crystal & symmetry & system & method & remark & result \\
\hline
CsTi2W8Si20N40 & No. 6 & - & r²SCAN & - & density 4.94 g/cm³; energy relative to the most stable decomposition products 29 meV per atom; E_coh 6.19 eV per atom; DOS at EF 0.12 per eV per atom \\
SrPbAl4O2(BO3)4 & P-1 & - & HSE & - & computed band-gap energy 5.40 eV \\
Mg4Co7P6 & Im-3m & (111) surface & r²SCAN & on (111), C next to Co, O to Co and Mg & r2SCAN final-state (FS) energy of CO2 split into neighbouring adsorbates -1.34 eV \\
RbCa3FeTa3O13 & No. 4 & - & HSE & - & computed band-gap energy 1.80 eV \\
Y2RuIr & Pmma & - & r²SCAN & - & E_f -0.51 eV per atom \\
ScMg4Rh4Ga & No. 166 & - & r²SCAN & - & E_f -0.58 eV per atom \\
ScWC2 & No. 141 & - & r²SCAN & - & total magnetic moment per atom 0.00 μ_B/atom \\
Li2HgSiO4 & I-42m & - & a fit to the RPA's screening (on r2SCAN's bands) & - & inverse range of the dielectric screening 1.37 Å⁻¹ \\